DFT results

According to r²SCAN+rVV10, a surface O atom (bonded to 3 Zn, and to Zr of the adsorbate; 1.4 Å below the adsorbate-free surface's top heavy atom) beside the adsorbed product of the step O-H* + ZrCl4 → O-ZrCl3* + HCl on hydroxylated wurtzite ZnO(10-10), with 3.0 terminal OH, 3.0 bridging OH and 3.0 H2O per nm² (coverage 0.75 per nm²) (remark: the product may have lower forms) has a d_min(O–Zn) of 1.97 angstrom, a largest bond length d(O–Zn) of 2.02 angstrom and a substrate–adsorbate bond distance d(O–Zr) of 2.23 angstrom.